First-principles data

## IrNi5 [Cmmm]
HSE06 results
remark: doubtful: the cell isn't fully relaxed
electronic density of states near the Fermi level (within about 0.2 eV): 0.240 states/eV per atom
electron spin polarization in an energy window around EF: -1.78 %
largest atomic spin magnetic moment: 1.056 μ_B

## La4NiPt3Si4 [C2], at 1 GPa
r2SCAN results
a: 5.994 angstrom
lattice constant b: 14.42 angstrom
c: 5.995 angstrom
theoretical density: 8.412 g cm⁻³
mean nearest-neighbor separation: 2.633 angstrom
shortest Pt–neighbor distance in the first coordination shell: 2.445 angstrom

## Al4N3P [P-43m]
PET-OMat-S (machine-learned potential) results
mean atomic volume: 12.9 Å3/atom

## PdAgZn2 [Fm-3m]
revTPSS results
electronic density of states near the Fermi level (within about 0.2 eV): 0.304 states/eV per atom
mean magnitude of the group velocity on the Fermi surface: 11.52 10⁵ m/s

## Zn3Y6Al2In [Immm]
HSE12s results
mean atomic volume: 23.9 Å3/atom

## Na2BeS2 [Ibam]
PBEsol results
heat of formation: -1.12 eV/atom

## MgGa2Te3Se [P1]
PBEsol results
isotropic shear modulus μ (Hill approximation): 16.10 GPa
Young's modulus E in the Hill approximation: 40.98 GPa
ω_max(Γ) of the simulation cell: 269.2 cm-1
energy of mixing ΔE_mix (reference states: MgGa2Te4 and MgGa2Se4, both in space group I-4): 7.136 meV atom⁻¹
isotropic Poisson ratio (VRH): 0.273
polycrystalline longitudinal elastic wave velocity vl: 3.217 km s⁻¹

## NaAgCdS2 [P3m1]
PBEsol results
mean atomic volume: 21.2 Å3/atom

## Mg4GeS2O3 [Cm]
PBEsol results
mean atomic volume: 14.8 Å3/atom

## RhNbO4 [Cmmm]
MS-PBEl results
mean atomic volume: 11.3 Å3/atom

## Ti3WIn2 [P4/mmm]
PBEsol results
electronic density of states near the Fermi level (within about 0.2 eV): 0.629 states/eV per atom
isotropic shear modulus μ (Hill approximation): 59.96 GPa
Young's modulus E in the Hill approximation: 155.9 GPa
elastic stiffness constant C11: 201.9 GPa
elastic stiffness constant C12: 112.5 GPa
elastic stiffness constant C13: 102.5 GPa

## Cd4SSe2Te [P3m1]
r2SCAN results
mean atomic volume: 29.5 Å3/atom

## CsSnH [Ama2]
r2SCAN results
mean atomic volume: 34.5 Å3/atom

## Zr3Ga [Pm-3n]
HSE06 results
electronic density of states near the Fermi level (within about 0.2 eV): 0.881 states/eV per atom
isotropic shear modulus μ (Hill approximation): 58.48 GPa
Young's modulus E in the Hill approximation: 148.2 GPa
elastic stiffness constant C11: 199.0 GPa
elastic stiffness constant C12: 59.58 GPa
elastic stiffness constant C44: 52.00 GPa

## NaLiMg2I6 [Cm]
PBEsol+D3 results
directionally averaged hole effective mass (harmonic mean): 2.299 mₑ

## WH [P63/mmc], under biaxial strain of -4.5% in the (0001) plane
HSE06 results
mean atomic volume: 8.2 Å3/atom